initially bare amorphous HfO2, after replacing 2.5 O per nm² by 2 Cl each, 1.20 nm² cell by r²SCAN+rVV10 (remark: a rebuilt layer, which a real surface needn't reach; one patch of a glass that a learned potential made) => mean Bader charge (added Cl bonded to 2 Hf) -0.68 e, mean Cl-Hf bond length (added Cl bonded to 2 Hf) 2.586 Å
hydroxylated (0001) face of hexagonal-phase La2O3 in a rearranged configuration with OH, after adsorbing 0.8 molecules of HCl per square nanometer, 1.20 nm² surface cell by r²SCAN+rVV10 => mean Bader charge (added H bonded to 1 O) 0.57 e, mean H-O bond length (added H bonded to 1 O) 0.968 Å
hydroxylated α-Al2O3(0001) with 15.3 bridging OH/nm², after adsorption of 2.9 HF/nm², 1.37 nm² surface cell by r²SCAN+rVV10 (remark: a rebuilt layer, which a real surface needn't reach) => mean Bader charge (added H bonded to 1 O) 0.61 e, mean H-O bond length (added H bonded to 1 O) 0.977 Å
initially bare MgO(100), after replacing 8.5 O per nm² by 2 F each, 1.41 nm² cell by r²SCAN+rVV10 (remark: a rebuilt layer, which a real surface needn't reach) => mean Bader charge (added F bonded to 4 Mg) -0.93 e, mean F-Mg bond length (added F bonded to 4 Mg) 2.076 Å
initially pristine wurtzite ZnO(10-10) with HF adsorbed at 1.5 nm⁻², 1.34 nm² surface cell by r²SCAN+rVV10 => mean Bader charge (added H bonded to 1 O) 0.66 e, mean H-O bond length (added H bonded to 1 O) 1.003 Å
α-cristobalite SiO2(101) precovered with 4.9 F/nm², with 3.7 O/nm² each then replaced by 2 F, 1.63 nm² surface cell by r²SCAN+rVV10 => mean Bader charge (added F bonded to 1 Si) -0.86 e, mean F-Si bond length (added F bonded to 1 Si) 1.571 Å
4H-SiC(0001), with one H on each top Si atom, after adsorbing 2.0 HCl per nm², 0.98 nm² surface cell by r²SCAN+rVV10 (remark: a rebuilt layer, which a real surface needn't reach; on the hexagonally stacked one of this polytype's two terraces) => mean Bader charge (added H bonded to 1 C) 0.00 e, mean H-C bond length (added H bonded to 1 C) 1.082 Å
Pt(111) slab, initially bare, with H surface coverage of 1.2 atoms per square nanometre, 0.80 nm² surface cell by r²SCAN+rVV10 (remark: r2SCAN+rVV10's magnetism here may be an artefact) => mean Bader charge (added H bonded to 1 Pt) 0.04 e, mean H-Pt bond length (added H bonded to 1 Pt) 1.542 Å
Cl adsorbed on clean cubic TaN(100), coverage 20.8 nm⁻², 0.77 nm² surface cell by r²SCAN+rVV10 (remark: a rebuilt layer, which a real surface needn't reach; r2SCAN+rVV10's magnetism here may be an artefact; the slab may be too thin; the starting surface has a lower form) => mean Bader charge (added Cl bonded to 2 Ta, with at least one of those over 0.6 Å above it) -0.66 e, mean Cl-Ta bond length (added Cl bonded to 2 Ta, with at least one of those over 0.6 Å above it) 2.487 Å
Ru(0001) slab, initially bare, with Cl surface coverage of 11.9 atoms per square nanometre, 0.76 nm² surface cell by r²SCAN+rVV10 => mean Bader charge (added Cl bonded to 3 Ru, in an fcc hollow) -0.38 e, mean Cl-Ru bond length (added Cl bonded to 3 Ru, in an fcc hollow) 2.444 Å
monolayer MoS2, after adsorbing 8.6 O per nm², 1.40 nm² cell by r²SCAN+rVV10 (remark: a rebuilt layer, which a real surface needn't reach) => mean Bader charge (added O bonded to 1 S) -1.31 e, mean O-S bond length (added O bonded to 1 S) 1.434 Å
initially clean bixbyite In2O3(111) after adsorption of 3.4 HBr/nm², 1.78 nm² surface cell by r²SCAN+rVV10 => mean Bader charge (added Br bonded to 2 In) -0.58 e, mean Br-In bond length (added Br bonded to 2 In) 2.790 Å
initially bare monoclinic ZrO2(-111), after adsorbing 5.3 HBr per nm², 1.33 nm² cell by r²SCAN+rVV10 (remark: a rebuilt layer, which a real surface needn't reach) => mean Bader charge (added Br bonded to 1 Zr) -0.66 e, mean Br-Zr bond length (added Br bonded to 1 Zr) 2.732 Å
AlN(10-10), with one NH2 on each top Al and one H on each top N, after replacing 6.5 NH2 per nm² by F, 0.93 nm² cell by r²SCAN+rVV10 => mean Bader charge (added F bonded to 1 Al) -0.88 e, mean F-Al bond length (added F bonded to 1 Al) 1.663 Å
HCl-adsorbed β-Si3N4(10-10) (1.5 molecules/nm², initially bare), 1.32 nm² surface cell by r²SCAN+rVV10 (remark: a rebuilt layer, which a real surface needn't reach) => mean Bader charge (added H bonded to 1 N) 0.45 e, mean H-N bond length (added H bonded to 1 N) 1.016 Å
Si(111):H with one H on every top-layer Si atom, after uptake of 3.5 HCl per nm², 1.15 nm² surface cell by r²SCAN+rVV10 (remark: a rebuilt layer, which a real surface needn't reach) => mean Bader charge (added Cl bonded to 1 Si) -0.77 e, mean Cl-Si bond length (added Cl bonded to 1 Si) 2.057 Å